DFT results

formula, space group, theory, result
NaKSe, P4/nmm, r2SCAN+rVV10, "lowest optical vibration 83 cm⁻¹; highest vibration at Γ, with the longitudinal shift 232 cm⁻¹; frequency of K in step with its own copies 105 cm⁻¹"
Ba2ZrTiS6, I4/m, r2SCAN+rVV10, "lowest optical vibration -77 cm⁻¹; highest vibration at Γ, with the longitudinal shift 433 cm⁻¹"
BiTlCs2Cl6, R-3, r2SCAN+rVV10, lowest optical vibration 26 cm⁻¹; top vibration frequency 264 cm⁻¹
AgK3Br4, Pm-3m, r2SCAN+rVV10, "lowest optical vibration -59 cm⁻¹; highest vibration at Γ, with the longitudinal shift 184 cm⁻¹"
La2O6C4, C2/m, r2SCAN+rVV10, "lowest optical vibration 64 cm⁻¹; highest vibration at Γ, with the longitudinal shift 1832 cm⁻¹; total width of the hyperbolic ranges 503 cm⁻¹; lowest polar vibration 94 cm⁻¹"
LaPbTlCl6, P-6, r2SCAN+rVV10, lowest optical vibration 14 cm⁻¹; top vibration frequency 253 cm⁻¹
ZnC2O4, P21/c, r2SCAN+D4, "lowest optical vibration 76 cm⁻¹; highest vibration at Γ, with the longitudinal shift 1766 cm⁻¹; total width of the hyperbolic ranges 438 cm⁻¹; lowest polar vibration 76 cm⁻¹"
KGe2SbTe4, C2/m, r2SCAN+rVV10, "lowest optical vibration 40 cm⁻¹; highest vibration at Γ, with the longitudinal shift 172 cm⁻¹"
NiSi3P4, I-42m, r2SCAN+rVV10, "lowest optical vibration 146 cm⁻¹; highest vibration at Γ, with the longitudinal shift 522 cm⁻¹"
KLuS2, R-3m, r2SCAN+rVV10, lowest optical vibration 105 cm⁻¹; top vibration frequency 308 cm⁻¹
ThNa2F6, P321, r2SCAN+rVV10, "lowest optical vibration 52 cm⁻¹; highest vibration at Γ, with the longitudinal shift 479 cm⁻¹; total width of the hyperbolic ranges 194 cm⁻¹"
thallium gallium telluride, I4/mcm, r2SCAN+rVV10, "lowest optical vibration 22 cm⁻¹; highest vibration at Γ, with the longitudinal shift 227 cm⁻¹"